Computed values

HSE06 gives the (10-10) surface of TaMnGe (P-62m) (5.6 Å film) (remark: doubtful: the result may owe much to the strain of another method's geometry) a net moment of 0.74 μB per atom.